DFT results

HfPbTl$_{2}$S$_{4}$ [C2/c] by r²SCAN+rVV10 -> E$_{f}$ -1.06 eV per atom
BiTm$_{2}$Tl$_{3}$Se$_{6}$ [C2/m] by r²SCAN+rVV10 -> shortest Tm–Se distance 2.83 Å, shortest Bi–Se distance 2.93 Å, shortest Tl–Se distance 3.22 Å
PSeBr [P2$_{1}$/c] by r²SCAN+rVV10 shifted to the HSE06 gap -> n$_{∞}$ 2.44, optical permittivity ε$_{opt}$ 5.96, index of refraction at 589 nm 2.62, Δn(λ → ∞) 0.274, birefringence Δn at 589 nm 0.344, direct absorption onset at α = 1 μm⁻¹ 2.73 eV
La5In3S [P-1] by r²SCAN -> computed energy band gap 0.00 eV
LuSeF [Pnma] by r²SCAN shifted to the HSE06 gap -> refractive index along the a axis at 589 nm 2.43, refractive index at 589 nm for light polarized along b 2.20, c-axis refractive index at 589 nm 2.25
MnLa$_{2}$O$_{6}$ [C2/c] by r²SCAN+U -> energy above the convex hull 87 meV per atom, calculated density 5.57 g/cm^3
MnCoP$_{4}$O$_{12}$ [C2/c] by r²SCAN+U -> bulk modulus B$_{0}$ 62 GPa
Ca$_{2}$GeSe$_{4}$ [P2$_{1}$] by r²SCAN+rVV10 -> E$_{f}$ -1.41 eV per atom